[HSE06] Zn2Pb2S3Te in Amm2, #38: enthalpy of formation = -0.48 eV per atom
[PBEsol] Cd6S2Se3Te in Pm, #6, -1.6% uniaxial strain along [001]: CBM effective mass = 0.06 m0
[r2SCAN+D3(BJ)] WMoSSe3 in P21/m: harmonic mean of the directional hole effective masses = 0.854 m0
[BEEF-vdW] PbBaAsCl in Pmm2, #25, on the lattice of BaPbPCl: density of electronic states g(E) within roughly 0.2 eV on either side of the Fermi level = 0.205 states/eV per atom